Formula; Method; Remark; Result
pseudomorphic monolayer of Ir on Cu(111); r2SCAN+rVV10; the added element's arrangement is assumed; d-band centroid of outermost-layer Ir measured from the Fermi level -2.49 eV
Ir(111) with a top layer of composition Ir0.75Ru0.25; r2SCAN+rVV10; the added element's arrangement is assumed; "d-band centroid of outermost-layer Ir measured from the Fermi level -2.31 eV; d-band centroid of outermost-layer Ru measured from the Fermi level -1.62 eV"